Crystal & Case & Functional & Remark & Result \\
\hline
sphalerite ZnSe & Zn-site Fe, μ$_i$ = μ$_i$(pure element) for every species & rev-vdW-DF2 with HSE06 band edges & not checked against measurements & formation energy ΔE$_f$ with the Fermi level at the center of the bandgap 1.58 eV; thermodynamically stable charge state at E$_F$ = E$_{VBM}$ + E$_g$/2 0.00 e \\
amorphous Ni3Si & melt-quenched & PBEsol & one sample is partly crystalline; a learned potential made the glass & electronic DOS N(ε$_F$) per atom 0.72 states/(eV atom); energy above the Pm-3m crystal 0.143 eV/atom \\
the gas-phase dissociative electron attachment e⁻ + Sb(CF3)Cl2 → Sb(CF3)Cl + Cl⁻ & - & PBE0-D3(BJ)//ωB97X-D3(BJ) & not checked against measurements & thermodynamic threshold energy at 0 K -0.18 eV \\
otherwise chlorine-covered silicon (001)-(2×1) surface & reaction Si4H10(g) → Si2H5* + Si2H5* (dissociative adsorption) at the two atoms of one dimer (bare Si and bare Si), surface cell area 2.36 nm² & transition-state theory on HSE06-D3(BJ)//r2SCAN+rVV10 & r2SCAN+rVV10 missed its lab check on barriers; a lower path may exist & log10 of the reaction rate per free site in s⁻¹ from the gas at 1 Torr and 400 °C 2.2; log10 of the reaction rate per free site in s⁻¹ from the gas at 1 Torr and 600 °C 1.7; log10 of the reaction rate per free site in s⁻¹ from the gas at 1 Torr and 800 °C 1.4; log10 of the reaction rate per free site in s⁻¹ from the gas at 1 Torr and 1000 °C 1.2; log10 k (s⁻¹) for barrier crossing from the adsorbed state, 400 °C 7.1; log10 k (s⁻¹) for barrier crossing from the adsorbed state, 600 °C 8.3 \\